Computed values

Within r²SCAN+rVV10, Ba3AgI2 (space group C2/m) is found to have a mean Bader atomic volume of silver of 50.5 Å^3, a mean Bader atomic volume of barium of 32.6 Å^3 and a mean Bader atomic volume of iodine of 52.9 Å^3.
Within HSE06, La₂NBr₂F (space group Ibam) is found to have a theoretical VBM–CBM gap of 3.76 eV.
AuAgZrHf (space group P4mm) was studied in r2SCAN, where its 400–700 nm absorption cross section per volume of a sphere in water in the small-particle limit equals 11 μm²/μm³ and its 700–1350 nm absorption cross section per volume of a sphere in water in the small-particle limit equals 4.2 μm²/μm³.
CrPSe₄ (space group C2/m) was studied in r²SCAN+rVV10, where its m_h* (DOS) equals 1.5 m0, its N_V (300 K) equals 4.7e+19 cm^-3 and its valence-band separation E_v1 − E_v2 within the VBM spin channel equals 0.04 eV.
CuIr₂Mg₅ (space group Pbam) was studied in r2SCAN, where its theoretical band gap including spin-orbit coupling equals 0.00 eV.
Within r²SCAN+SOC, K2S (space group Fm-3m) is found to have a spin splitting ΔE_VB of 0.00 meV, a VB spin-splitting coefficient α of 0.00 eV Å, a spin splitting Δ_CB of 0.00 meV and a conduction-band spin-splitting coefficient α of 0.00 eV Å.
In₉Ni₄Dy₁₁ (space group Cmmm) was studied in r2SCAN, where its DOS at the Fermi level equals 0.50 per eV per atom.
Ba3Ca7Ga4 (space group C2/m) was studied in r2SCAN, where its magnetization M equals 0.00 μB per atom.
Within r2SCAN, Ta₃CaSr₄O₁₂ (space group Im3̄m) is found to have a Ta 5d orbital occupancy per atom of 2.5, a DOS-weighted average of E − E_F over occupied Ta 5d states of -7.31 eV, an O 2p orbital occupancy per atom of 5.1 and a DOS-weighted average of E − E_F over occupied O 2p states of -6.08 eV.
Within r²SCAN+rVV10, CeRbSe₄ (space group P4/nbm) is found to have a conduction-band density-of-states effective mass of 2.9 m0, a conduction band effective density of states N_c at 300 K of 1.3e+20 cm^-3, an energy difference from the first conduction band to the next with the same spin of 0.00 eV, an exchange splitting between the conduction band minima of the two spin channels of 0.12 eV, an effective mass (holes) of 5.3 m0 and a m_h* (DOS) of 4.9 m0.
InY₆La (space group P4/mmm) was studied in r2SCAN, where its stiffness coefficient c11 equals 58.2 GPa, its stiffness coefficient c12 equals 28.0 GPa, its stiffness coefficient c13 equals 31.2 GPa, its stiffness coefficient c33 equals 62.3 GPa, its stiffness coefficient c44 equals 37.1 GPa and its stiffness coefficient c66 equals 33.5 GPa.
Within HSE06, VP₂O₇ (space group P2₁/c) is found to have a theoretical E_g (direct) of 2.61 eV.